Calculated properties

According to transition-state theory on r2SCAN+rVV10, a single Mn adatom on monolayer WSe2 (remark: this method missed its lab check on barriers; only a scale, as the barrier is under 3 kT) has a site-to-site jump frequency per path along the easiest direction at 250 °C of 2e+11 s⁻¹ and a site-to-site jump frequency per path along the easiest direction at 400 °C of 3.8e+11 s⁻¹. At the HSE06 level, an O vacancy with added N near the interface of amorphous HfO2 on amorphous InGa3Zn2O8 (5.8 Å into the amorphous HfO2 from interface 1) (remark: one site in one model; a metastable level; this method missed its lab check) shows a (0/-1) charge transition level above the VBM of amorphous InGa3Zn2O8 of 2.46 eV.